| Crystal | Space group | Case | Theory | Result |
|---|---|---|---|---|
| Co5Cu2 | #166 | (11-20) slab, 4.9 Å film | DFT-r2SCAN | work function φ 4.49 eV |
| Zr5Fe4Rh | P4/mmm | - | DFT-r2SCAN | density of electronic states g(E) within roughly 0.2 eV on either side of the Fermi level 0.796 states/eV per atom; spin polarization near EF -17.96 %; max. atomic spin moment ms 2.079 μ_B |